Ca3ZnF8 (Cmmm), under biaxial strain of -2.4% in the (100) plane
functional: GGA-PBEsol
longest distance from Ca to its first shell of neighbours: 2.240 Å
strain normal to the (100) plane: 1.303 %

Ca2Ag3Ga3 (Pm), under biaxial strain of -1.5% in the (010) plane
functional: GGA-PBE
longest distance from Ca to its first shell of neighbours: 3.904 Å
strain normal to the (010) plane: 1.170 %

cotunnite-type CaH2 (Pnma), -1.6% biaxial strain in the (010) plane
functional: GGA-PBE
longest distance from Ca to its first shell of neighbours: 2.610 Å
strain normal to the (010) plane: 0.905 %